Calculated properties

With r2SCAN-L, we obtain for AgRb5O2Te (space group #123) a cell volume per atom of 33.9 Å³/atom. Calculations on C4F6 (space group #166) (3 GPa) with r2SCAN+D3(BJ) (remark: doubtful) yield a hole eff. mass (directional harmonic avg.) of 5.883 m0. Calculations on intermetallic Ta2W2Ru (space group #139) with DFT (PBEsol) yield an elastic stiffness c33 of 433.9 GPa, an elastic stiffness c44 of 113.4 GPa, a Hill-averaged Poisson ratio of 0.336, a longitudinal sound speed in the polycrystalline material of 4.932 km/s, a transverse elastic wave velocity in the polycrystal of 2.450 km/s and a Debye temperature Θ_D from the average sound velocity of 325.1 K. Calculations on KPbF3 (space group Pm-3m) with SevenNet-l3i5 (machine-learned potential) yield a lowest zone-center optical phonon frequency (negative if imaginary) of -85.98 cm⁻¹.